1. O5 Ti1 W1 in Cm, no. 8: DFT (PBEsol) (remark: without LO-TO splitting) highest phonon wavenumber at q = 0 (without LO–TO splitting) 874 cm⁻¹